magnesium zinc oxide (MgZn₂O₃) [#20] was studied in DFT (PBE), where its ΔE vs. I4̄m2 order equals -1.866 meV per atom.